At the harmonic transition-state theory on RPBE//rev-vdW-DF2 level, the WOF₄* + Si* → WOF₃* + SiF* step on Si-terminated tetragonal WSi₂(112) bearing a Si precoverage of 14.5 atoms per nm² (slab cell with a surface area of 1.24 nm²) (remark: an adsorbed state may be short-lived; the surface itself rearranges; the layer rearranges into a higher form than its reference, and a lower one may exist; the search may have missed a lower arrangement of the layer; may be too fast, as any rise to the separated fragments isn't counted) shows a log10 of the forward rate coefficient in s⁻¹ per surface site at 200 °C, for unit coverages of the reactants of 2.8, a log10 of the forward rate coefficient in s⁻¹ per surface site at 300 °C, for unit coverages of the reactants of 4.5 and a log10 of the forward rate coefficient in s⁻¹ per surface site at 400 °C, for unit coverages of the reactants of 5.8.